formula  space group  functional  energy above the convex hull [meV/atom]  density [g/cm3]
CaAgCuF$_6$  P$\bar{1}$  r2SCAN+U  85  4.35